When tricarbonyl(1,3-cyclohexadiene)ruthenium adsorbed on α-cristobalite SiO2(101) with 4.9 single silanols per nm² (molecular adsorption, coverage 0.61 nm⁻²) is calculated with r2SCAN+rVV10 (remark: this method missed its lab check), the E_slab+ads − E_slab − E_ads,free is -0.68 eV. When SiH2Cl2 adsorbed on Si(100)-(2×1), with one OH and one H on each dimer, and every OH on the same side of the row (coverage 0.85 per nm², intact) is calculated with RPA+rSE@PBEsol//r2SCAN+rVV10 (remark: not checked against measurements), the E_slab+ads − E_slab − E_ads,free is -0.48 eV. When GaBr3 on hydroxylated α-Al2O3(0001) with 15.3 bridging OH per nm² (molecular adsorption, coverage 0.73 nm⁻²) is calculated with ωB97M-V//r2SCAN+rVV10 (remark: not checked against measurements; counts from the monomer, though the vapour can be largely dimers), the E_slab+ads − E_slab − E_ads,free is -2.01 eV. When HfCl4 adsorbed on the clean Ru(10-10) surface (molecular adsorption, coverage 1.09 nm⁻²) is calculated with rev-vdW-DF2 (remark: the same calculation in r2SCAN+rVV10 missed its lab check), the E_slab+ads − E_slab − E_ads,free is -3.96 eV.